Simulation summary

Q: What does HSE06 on r2SCAN geometries give for an O atom (bonded to 2 In and 2 Ga at 1.87 to 2.45 Å) in InGaZnO4 in the amorphous state (defect-free, melt-quenched sample 4) (remark: such values missed their lab check; a learned potential made the glass; the sign means little, as η is near 1)?
A: The quadrupole coupling C_Q of ¹⁷O is 2.54 MHz.